| Compound | System | Functional | Remark | Result |
|---|---|---|---|---|
| O diffusion along the Σ3 (111)[1-10] symmetric tilt grain boundary in bcc Mo | - | RPBE | the same calculation in r2SCAN missed its lab check; the path in the bulk is nearly flat, and its top is unsure | change in diffusion activation energy from bulk to boundary (direction of lowest activation energy) 1.35 eV; activation energy in the easiest direction minus the bulk value, plus the segregation energy -1.02 eV |
| diffusion of Al along the Cu(111)–Ti(0001) coincidence boundary | domain matching at 4:3 surface unit cells, 30° twist, Ti carrying strains of -0.6% and -0.6% | DFT-r2SCAN | this method missed its lab check; an idealized interface; may depend on the cell's width | change in diffusion activation energy from bulk to boundary (direction of lowest activation energy) -0.35 eV; activation energy in the easiest direction minus the bulk value, plus the segregation energy -0.37 eV |
| migration of Ru along a Σ3 [1-10](111) symmetric tilt grain boundary in fcc-Rh | - | DFT-r2SCAN | this method missed its lab check; not relaxed in its magnetic state | change in diffusion activation energy from bulk to boundary (direction of lowest activation energy) -0.39 eV; activation energy in the easiest direction minus the bulk value, plus the segregation energy -0.42 eV |
| F diffusion along the coincidence-site-lattice interface between Cu(111) and N-terminated WC-structured TaN(0001) | 4:3 heterointerface supercell, azimuthal angle 30°, misfit strain of -0.6% and -0.6% accommodated in TaN | DFT-PBEsol | the same calculation in r2SCAN missed its lab check; an idealized interface; some host atoms leave their sites in the lowest form | change in diffusion activation energy from bulk to boundary (direction of lowest activation energy) -0.30 eV; activation energy in the easiest direction minus the bulk value, plus the segregation energy -0.93 eV |
| Cl diffusion along the Σ13 (320)[001] symmetric tilt grain boundary in fcc Cu | - | DFT-PBEsol | the same calculation in r2SCAN missed its lab check; may depend on the cell's width | change in diffusion activation energy from bulk to boundary (direction of lowest activation energy) -0.42 eV; activation energy in the easiest direction minus the bulk value, plus the segregation energy -1.53 eV |
| grain boundary diffusion of Ru along the Σ5 (310)[001] symmetric tilt grain boundary in fcc Ir | - | RPBE | the same calculation in r2SCAN missed its lab check; not relaxed in its magnetic state | change in diffusion activation energy from bulk to boundary (direction of lowest activation energy) -2.12 eV; activation energy in the easiest direction minus the bulk value, plus the segregation energy -2.18 eV |
| F diffusion along the coincidence interface of Rh(111) with bcc Ta(110) | matched at 6:5 surface cells, rotated by 19.5°, Ta strained by -0.4% and -2.4% | RPBE | the same calculation in r2SCAN missed its lab check; an idealized interface; metastable, as the host can rebuild around the defect; may depend on the cell's width; the defect probably lies lower away from the interface | change in diffusion activation energy from bulk to boundary (direction of lowest activation energy) -1.71 eV; activation energy in the easiest direction minus the bulk value, plus the segregation energy -3.09 eV |
| Nb self-diffusion along the Σ3 (112)[1-10] symmetric tilt grain boundary in bcc Nb | - | DFT-r2SCAN | this method missed its lab check; may depend on the cell's width | change in diffusion activation energy from bulk to boundary (direction of lowest activation energy) -0.29 eV |